The band of the O-H stretch of weakly hydrogen-bonded OH bonded to Si (the lower in wavenumber of 2 such; one mode per cell) at the reacting site before the step Hf-O-H* + TiCl4 → Hf-O-TiCl3* + HCl (earlier: HfCl4 binds at O-H and loses Cl as HCl, then H2O replaces the grafted group's Cl with OH, releasing HCl (three times)) on α-cristobalite SiO2(101) with 4.9 single silanols per nm² (1.6 nm² cell) was studied in r2SCAN+rVV10 (remark: such values missed their lab check in r2SCAN+rVV10), where its harmonic vibrational wavenumber ν̃ equals 3683 1/cm and its harmonic frequency ω of the deuterated analog (D for H) equals 2683 1/cm.